Computed values

gas-phase ion-pair dissociation e⁻ + RhOCl → RhO⁺ + Cl⁻ + e⁻ | PBE0-D3(BJ)//ωB97X-D3(BJ) (remark: not checked against measurements) | thermodynamic energy threshold E_thr at 0 K 8.49 eV
reaction GeCl(OH)2(g) + e⁻ → GeCl(OH)(g) + OH⁺(g) + 2e⁻ | ωB97M-V//ωB97X-D3(BJ) (remark: not checked against measurements) | thermodynamic energy threshold E_thr at 0 K 14.98 eV
gas-phase ion-pair formation e⁻ + SnEtCl → SnCl⁻ + C2H5⁺ + e⁻ | PBE0-D3(BJ)//ωB97X-D3(BJ) (remark: not checked against measurements) | thermodynamic energy threshold E_thr at 0 K 8.87 eV
gas-phase dissociative ionization e⁻ + AsH2(NEtMe) → AsH2 + NEtMe⁺ (rearranged) + 2 e⁻ | r2SCAN-D4//ωB97X-D3(BJ) (remark: not checked against measurements) | thermodynamic energy threshold E_thr at 0 K 7.35 eV
gas-phase negative ion formation via e⁻ + AlCl2(NSi2H6) → AlCl(NSi2H6)⁻ + Cl | ωB97M-V//ωB97X-D3(BJ) (remark: not checked against measurements) | thermodynamic energy threshold E_thr at 0 K 2.81 eV
gas-phase ion-pair formation e⁻ + SiF3(NEtMe) → SiF3⁻ + NEtMe⁺ (rearranged) + e⁻ | CCSD(T)//ωB97X-D3(BJ) (remark: not checked against measurements) | thermodynamic energy threshold E_thr at 0 K 7.42 eV
gas-phase dissociative electron attachment e⁻ + SiH2(SiMe3) → SiH(SiMe3) + H⁻ | CCSD(T)//ωB97X-D3(BJ) (remark: not checked against measurements) | thermodynamic energy threshold E_thr at 0 K 2.39 eV
the gas-phase dissociative ionization e⁻ + Si(CF3)4 → Si(CF3)3 + CF3⁺ + 2 e⁻ | r2SCAN-D4//ωB97X-D3(BJ) (remark: not checked against measurements) | thermodynamic energy threshold E_thr at 0 K 12.37 eV
gas-phase ion-pair formation e⁻ + YMe2(OH) → YMe2⁺ + OH⁻ + e⁻ | ωB97M-V//ωB97X-D3(BJ) (remark: not checked against measurements) | thermodynamic energy threshold E_thr at 0 K 9.48 eV
gas-phase negative ion formation via e⁻ + SiBr4 → SiBr3⁻ + Br | PBE0-D3(BJ)//ωB97X-D3(BJ) (remark: not checked against measurements) | thermodynamic energy threshold E_thr at 0 K 0.69 eV
electron-impact fragmentation of MgH(NH2) gas into the positive ion MgH⁺ and the negative ion NH2⁻ | ωB97M-V//ωB97X-D3(BJ) (remark: not checked against measurements) | thermodynamic energy threshold E_thr at 0 K 9.86 eV
gas-phase dissociative ionization e⁻ + AlCl(NMe3) → AlCl⁺ + NMe3 + 2 e⁻ | ωB97M-V//ωB97X-D3(BJ) (remark: not checked against measurements) | thermodynamic energy threshold E_thr at 0 K 9.88 eV
gas-phase negative ion formation via e⁻ + HfHCl → HfH⁻ + Cl | B2GP-PLYP-D3(BJ)//ωB97X-D3(BJ) (remark: not checked against measurements) | thermodynamic energy threshold E_thr at 0 K 4.98 eV
the gas-phase dissociative ionization e⁻ + Ru(MeCp)H → Ru(MeCp)⁺ + H + 2 e⁻ | PBE0-D3(BJ)//ωB97X-D3(BJ) (remark: not checked against measurements) | thermodynamic energy threshold E_thr at 0 K 8.65 eV
reaction Pd(CO)4(g) + e⁻ → Pd(CO)3(g) + CO⁺(g) + 2e⁻ | r2SCAN-D4//ωB97X-D3(BJ) (remark: not checked against measurements) | thermodynamic energy threshold E_thr at 0 K 14.43 eV
reaction GaH2(OH2)(g) + e⁻ → GaH2(g) + H2O⁺(g) + 2e⁻ | B2GP-PLYP-D3(BJ)//ωB97X-D3(BJ) (remark: not checked against measurements) | thermodynamic energy threshold E_thr at 0 K 12.85 eV